First-principles data

r2SCAN+U gives Ra₂CuMn(P₂O₇)₂ (P1, #1) an electrons per atom (filled shells, Cu 3d) of 9.2, a band centre from the valence band top (filled shells, Cu 3d) of -2.73 eV, an electrons per atom (filled shells, Mn 3d) of 5.2, a band centre from the valence band top (filled shells, Mn 3d) of -2.31 eV, an electrons per atom (filled shells, P 3p) of 1.1 and a band centre from the valence band top (filled shells, P 3p) of -6.51 eV. DFT-r2SCAN predicts that SrPt2InGe (P21/m) has an electrons per atom (filled shells, Ge 4s) of 1.5, a band centre from the Fermi level (filled shells, Ge 4s) of -9.22 eV, an electrons per atom (filled shells, Ge 4p) of 3.0 and a band centre from the Fermi level (filled shells, Ge 4p) of -3.88 eV. r2SCAN+rVV10 gives GeB₂O₅ (P1, #1) an electrons per atom (filled shells, O 2p) of 4.9 and a band centre from the valence band top (filled shells, O 2p) of -2.49 eV. DFT-r2SCAN predicts that Mg₄Rh₂AgAu (R-3m, #166) has an electrons per atom (filled shells, Rh 4d) of 9.0, a band centre from the Fermi level (filled shells, Rh 4d) of -2.02 eV, an electrons per atom (filled shells, Ag 4d) of 9.9, a band centre from the Fermi level (filled shells, Ag 4d) of -5.60 eV, an electrons per atom (filled shells, Au 5d) of 9.8 and a band centre from the Fermi level (filled shells, Au 5d) of -5.38 eV. DFT-r2SCAN gives RaTiTeO₆ (P-31c, #163) an electrons per atom (filled shells, Ti 3d) of 1.9, a band centre from the valence band top (filled shells, Ti 3d) of -2.64 eV, an electrons per atom (filled shells, Te 5s) of 0.7, a band centre from the valence band top (filled shells, Te 5s) of -8.73 eV, an electrons per atom (filled shells, Te 5p) of 1.2 and a band centre from the valence band top (filled shells, Te 5p) of -4.83 eV. DFT-r2SCAN predicts that Y₅Ge₃S (P6₃/mcm, #193) has an electrons per atom (filled shells, S 3p) of 4.6 and a band centre from the Fermi level (filled shells, S 3p) of -4.96 eV. r2SCAN+rVV10 gives SiSe₂ (Cmc2₁, #36) an electrons per atom (filled shells, Si 3p) of 2.3, an electrons per atom (filled shells, Se 4p) of 4.4 and a band centre from the valence band top (filled shells, Se 4p) of -3.13 eV. DFT-r2SCAN gives LiRuO₄ (Cmcm, #63) an electrons per atom (filled shells, Ru 4d) of 5.2, a band centre from the Fermi level (filled shells, Ru 4d) of -7.00 eV, an electrons per atom (filled shells, O 2p) of 4.7 and a band centre from the Fermi level (filled shells, O 2p) of -4.34 eV. DFT-r2SCAN predicts that La₂Te₄SO₁₄ (P-1, #2) has an electrons per atom (filled shells, Te 5p) of 1.9, a band centre from the valence band top (filled shells, Te 5p) of -3.97 eV, an electrons per atom (filled shells, S 3p) of 1.2, a band centre from the valence band top (filled shells, S 3p) of -6.01 eV, an electrons per atom (filled shells, O 2p) of 4.9 and a band centre from the valence band top (filled shells, O 2p) of -2.41 eV. r2SCAN+rVV10 gives CrSe2 (P63/mmc) an electrons per atom (filled shells, Cr 3d) of 5.0, a band centre from the valence band top (filled shells, Cr 3d) of -2.00 eV, an electrons per atom (filled shells, Se 4p) of 4.3 and a band centre from the valence band top (filled shells, Se 4p) of -2.81 eV. DFT-r2SCAN predicts that Ta6SnSb (Pm-3) has an electrons per atom (filled shells, Ta 5d) of 4.1, a band centre from the Fermi level (filled shells, Ta 5d) of -1.94 eV, an electrons per atom (filled shells, Sn 5s) of 1.2, a band centre from the Fermi level (filled shells, Sn 5s) of -8.71 eV, an electrons per atom (filled shells, Sn 5p) of 3.0 and a band centre from the Fermi level (filled shells, Sn 5p) of -3.59 eV. DFT-r2SCAN predicts that Sc₆BiAs₂Se₃ (C2/m, #12) has an electrons per atom (filled shells, As 4s) of 1.6, a band centre from the Fermi level (filled shells, As 4s) of -11.65 eV, an electrons per atom (filled shells, As 4p) of 4.1, a band centre from the Fermi level (filled shells, As 4p) of -3.53 eV, an electrons per atom (filled shells, Se 4p) of 4.8 and a band centre from the Fermi level (filled shells, Se 4p) of -4.91 eV. DFT-r2SCAN gives Ti₄FeRu (Amm2, #38) an electrons per atom (filled shells, Ti 3d) of 2.9, a band centre from the Fermi level (filled shells, Ti 3d) of -1.75 eV, an electrons per atom (filled shells, Fe 3d) of 6.9, a band centre from the Fermi level (filled shells, Fe 3d) of -1.84 eV, an electrons per atom (filled shells, Ru 4d) of 7.4 and a band centre from the Fermi level (filled shells, Ru 4d) of -2.92 eV. r2SCAN+U predicts that Bi₄CoFe₃O₁₂ (P1, #1) has an electrons per atom (filled shells, Fe 3d) of 5.7, a band centre from the valence band top (filled shells, Fe 3d) of -5.57 eV, an electrons per atom (filled shells, O 2p) of 5.1 and a band centre from the valence band top (filled shells, O 2p) of -2.73 eV. DFT-r2SCAN gives La₂Au₃ZnGe₄ (P-4m2, #115) an electrons per atom (filled shells, Zn 3d) of 9.9, a band centre from the Fermi level (filled shells, Zn 3d) of -7.77 eV, an electrons per atom (filled shells, Ge 4s) of 1.5, a band centre from the Fermi level (filled shells, Ge 4s) of -8.81 eV, an electrons per atom (filled shells, Ge 4p) of 3.1 and a band centre from the Fermi level (filled shells, Ge 4p) of -3.50 eV. DFT-r2SCAN gives Ca₃Mg₇Sn₄ (C2/m, #12) an electrons per atom (filled shells, Sn 5s) of 1.7, a band centre from the Fermi level (filled shells, Sn 5s) of -7.51 eV, an electrons per atom (filled shells, Sn 5p) of 4.5 and a band centre from the Fermi level (filled shells, Sn 5p) of -2.19 eV. r2SCAN+rVV10 predicts that C13H22O (P21) has an electrons per atom (filled shells, C 2p) of 3.0, a band centre from the valence band top (filled shells, C 2p) of -4.27 eV, an electrons per atom (filled shells, H 1s) of 0.7, a band centre from the valence band top (filled shells, H 1s) of -4.67 eV, an electrons per atom (filled shells, O 2p) of 4.6 and a band centre from the valence band top (filled shells, O 2p) of -3.27 eV. DFT-r2SCAN gives Ti₂TaPt₃ (Imma, #74) an electrons per atom (filled shells, Ti 3d) of 2.9, a band centre from the Fermi level (filled shells, Ti 3d) of -2.11 eV, an electrons per atom (filled shells, Ta 5d) of 4.1, a band centre from the Fermi level (filled shells, Ta 5d) of -2.72 eV, an electrons per atom (filled shells, Pt 5d) of 8.8 and a band centre from the Fermi level (filled shells, Pt 5d) of -4.27 eV. DFT-r2SCAN gives Sc₄MgRhGa₂ (R-3m, #166) an electrons per atom (filled shells, Sc 3d) of 1.9, a band centre from the Fermi level (filled shells, Sc 3d) of -1.90 eV, an electrons per atom (filled shells, Rh 4d) of 8.4, a band centre from the Fermi level (filled shells, Rh 4d) of -2.81 eV, an electrons per atom (filled shells, Ga 4s) of 1.3 and a band centre from the Fermi level (filled shells, Ga 4s) of -6.71 eV. r2SCAN+rVV10 gives CsScNpS5 (Cmcm) an electrons per atom (filled shells, Cs 5p) of 6.0, a band centre from the valence band top (filled shells, Cs 5p) of -8.49 eV, an electrons per atom (filled shells, Sc 3d) of 1.6, an electrons per atom (filled shells, Np 6d) of 2.4, an electrons per atom (filled shells, Np 5f) of 3.9 and a band centre from the valence band top (filled shells, Np 5f) of -1.30 eV. DFT-r2SCAN predicts that TiCo5Ga4 (P4/mmm) has an electrons per atom (filled shells, Ga 4p) of 2.4 and a band centre from the Fermi level (filled shells, Ga 4p) of -4.53 eV. DFT-r2SCAN predicts that Y₈P₃S₄ (C2/m, #12) has an electrons per atom (filled shells, Y 4d) of 2.1, an electrons per atom (filled shells, P 3p) of 4.0, a band centre from the Fermi level (filled shells, P 3p) of -3.30 eV, an electrons per atom (filled shells, S 3p) of 4.6 and a band centre from the Fermi level (filled shells, S 3p) of -5.24 eV. DFT-r2SCAN gives SrCuZnSi₂ (I-4m2, #119) an electrons per atom (filled shells, Cu 3d) of 9.7, a band centre from the Fermi level (filled shells, Cu 3d) of -3.34 eV, an electrons per atom (filled shells, Zn 3d) of 9.9, a band centre from the Fermi level (filled shells, Zn 3d) of -7.76 eV, an electrons per atom (filled shells, Si 3p) of 3.7 and a band centre from the Fermi level (filled shells, Si 3p) of -2.99 eV. DFT-r2SCAN predicts that TiRhCu (Pnma, #62) has an electrons per atom (filled shells, Ti 3d) of 2.8, a band centre from the Fermi level (filled shells, Ti 3d) of -2.48 eV, an electrons per atom (filled shells, Rh 4d) of 8.4, a band centre from the Fermi level (filled shells, Rh 4d) of -3.19 eV, an electrons per atom (filled shells, Cu 3d) of 9.7 and a band centre from the Fermi level (filled shells, Cu 3d) of -3.25 eV. DFT-r2SCAN predicts that Bi₃In₅S₁₂ (C2/m, #12) has an electrons per atom (filled shells, Bi 6s) of 1.9, a band centre from the valence band top (filled shells, Bi 6s) of -9.95 eV, an electrons per atom (filled shells, Bi 6p) of 2.2, an electrons per atom (filled shells, In 5s) of 0.9, a band centre from the valence band top (filled shells, In 5s) of -5.88 eV and an electrons per atom (filled shells, In 5p) of 1.5. DFT-r2SCAN predicts that LaMg₂Pt₄Al (R-3m, #166) has an electrons per atom (filled shells, Al 3p) of 2.3 and a band centre from the Fermi level (filled shells, Al 3p) of -4.74 eV. DFT-r2SCAN predicts that Cs₂Tl₃NpO₆ (C2/m, #12) has an electrons per atom (filled shells, Np 6d) of 1.8, a band centre from the valence band top (filled shells, Np 6d) of -3.65 eV, an electrons per atom (filled shells, Np 5f) of 3.5, a band centre from the valence band top (filled shells, Np 5f) of -2.03 eV, an electrons per atom (filled shells, O 2p) of 4.7 and a band centre from the valence band top (filled shells, O 2p) of -2.11 eV. r2SCAN+rVV10 gives FeIn₂TeSe₃ (P1, #1) an electrons per atom (filled shells, Fe 3d) of 6.4, a band centre from the valence band top (filled shells, Fe 3d) of -3.15 eV, an electrons per atom (filled shells, In 5s) of 1.1, a band centre from the valence band top (filled shells, In 5s) of -6.50 eV, an electrons per atom (filled shells, In 5p) of 1.6 and an electrons per atom (filled shells, Te 5s) of 1.7. r2SCAN+rVV10 gives InSbF₄ (P2₁/c, #14) an electrons per atom (filled shells, Sb 5p) of 1.2, a band centre from the valence band top (filled shells, Sb 5p) of -5.12 eV, an electrons per atom (filled shells, F 2p) of 5.6 and a band centre from the valence band top (filled shells, F 2p) of -4.80 eV. DFT-r2SCAN predicts that Ba₂Cu₃GaSn₄ (P-4m2, #115) has an electrons per atom (filled shells, Ga 4p) of 2.3, a band centre from the Fermi level (filled shells, Ga 4p) of -3.64 eV, an electrons per atom (filled shells, Sn 5s) of 1.5, a band centre from the Fermi level (filled shells, Sn 5s) of -7.23 eV, an electrons per atom (filled shells, Sn 5p) of 3.2 and a band centre from the Fermi level (filled shells, Sn 5p) of -2.52 eV. DFT-r2SCAN predicts that Mg5Ag6Au (Immm) has an electrons per atom (filled shells, Ag 4d) of 9.9, a band centre from the Fermi level (filled shells, Ag 4d) of -5.33 eV, an electrons per atom (filled shells, Au 5d) of 9.8 and a band centre from the Fermi level (filled shells, Au 5d) of -4.48 eV. DFT-r2SCAN gives SrIrZn2Ga (P4/mmm) an electrons per atom (filled shells, Ir 5d) of 8.4, a band centre from the Fermi level (filled shells, Ir 5d) of -3.38 eV, an electrons per atom (filled shells, Zn 3d) of 10, a band centre from the Fermi level (filled shells, Zn 3d) of -7.50 eV, an electrons per atom (filled shells, Ga 4s) of 1.5 and a band centre from the Fermi level (filled shells, Ga 4s) of -6.82 eV.